Computed values

According to HSE06@PBE, a two-dimensional crystal of monoclinic ordered WS1.5Se0.5 (Pm) (3L) has a computed smallest direct gap of 2.044 eV.